Simulation summary

1. 1T-SnSe2 in P-3m1, ultrathin sheet, 1-layer: DFT-LDA energy of cleavage 0.3 J m⁻²
2. ReTi2B2 in P4/mbm, Re_Ti^{×} center, 30 atoms/cell: DFT (PBEsol) average outward movement of the atoms coordinating the defect site -0.008 Å, largest atomic shift in the host crystal 0.024 Å
3. α-quartz SiO2 in P3221, (0001) surface, 9.1 Å film: r²SCAN+D3(BJ) E_vac − E_CBM 4.3 eV; vs measured: SiO2 (amorphous): electron affinity 0.9 eV (298 K)
4. PbSi5Ge6 in P3m1, As_Ge center (site 2 of 6), 1/18 substitution: DFT (PBE) (remark: doubtful) density of states within about 0.4 eV of the Fermi energy 0.211 states/eV per atom
5. Au2PTe3I2 in Pm: DFT (PBE) calculated energy gap 0.0 eV
6. SnSiO4 in P-421m, (100) surface, 11.3 Å film: DFT (PBE) E_vac − E_CBM 5.5 eV
7. Co2PtSi6 in Immm: PET-OMat-S (machine-learned potential) ΔHf -0.5 eV per atom
8. wurtzite-derived MgGeN2(0 1 0) slab, 6.6 Å thin film: PBE+D3 (remark: doubtful: it includes the strain energy of another functional's geometry) E_surf 2.0 J m⁻²